[rev-vdW-DF2//r2SCAN+rVV10] amorphous HfO2 slab terminated by 6.7 F per nm², reaction F* + MoO2Cl2 → MoO2FCl2* (bound by one of its O in the place of that F), in-plane cell area 1.19 nm² (remark: r2SCAN+rVV10 missed its lab check on barriers; a lower path may exist; one patch of a glass that a learned potential made; the slab has a lower form): ΔE‡ relative to the separated reactants = 0.00 eV
[rev-vdW-DF2//r2SCAN+rVV10] amorphous WO3 with an OH density of 4.1 nm⁻², as a model of native W oxide, bis(ethylcyclopentadienyl)ruthenium adsorbed on a full inhibitor layer of 3-hexyne (bound by hexyne + H* → C6H11*; 2.7 per nm²), in-plane cell area 1.46 nm² (remark: not checked against measurements; one patch of a glass that a learned potential made): E_ads of the molecule (negative = bound) = -0.72 eV